[r2SCAN+rVV10] wurtzite GaN with 8.33% Ca and 8.33% Ti on the cation sublattice, (0001) epitaxial film, biaxial strain of +2%, alloy modelled by one Ga40Ca4Ti4N48 SQS, spatially uniform P reversal passing through hexagonal BN-like layers (remark: this method missed its lab check; real films switch at far lower fields): Ec,int from the path's maximum slope, forward direction = 28.7 MV/cm, theoretical intrinsic coercivity from the steepest slope of the polarization-reversal path, backward = 27.4 MV/cm
[r2SCAN-D4/SMD//B3LYP-D4] wet-chemical oxidation of the Ge–Ge bond in the germanium model GeH(GeH3)(OH)-GeH3 with aqueous H2SO5 as the oxidant, 3 extra explicit H2O, preassociated etchant at 1 mol/L, multistep oxidation (remark: this method missed its lab check; no saddle was found, so a constrained structure stands in for it): G_rel of the 1st TS (forming Ge–O bond, 25 °C, zero at separated reactants) = 31.0 kJ/mol
[PBEsol on r2SCAN geometries] MoSi2 (I4/mmm), Y migration by the vacancy mechanism, on Mo's site, paired with a vacancy of Mo (remark: not checked against measurements; an upper bound; activation energies built on it missed their lab check): migration energy in the (001) plane = 5.84 eV, upper bound on the barrier to 3D long-range migration, Em = 8.63 eV, maximum saddle-point energy of the dopant-moving jumps, with the lowest dopant–vacancy pair as zero = 5.84 eV
[RPBE] Ge (Fd-3m), ordered alloy with Mg on 1 of 16 Ge sites, neutral Ge15Mg cell of symmetry F-43m, in tension along [111], other stresses relaxed (remark: not checked against measurements; earlier instabilities weren't tested): ideal tensile strength (first maximum of the true stress) = 8.67 GPa, engineering tensile strain at peak stress = 17.5 %, relative change in theoretical tensile strength σth vs. the pure host = -20.5 %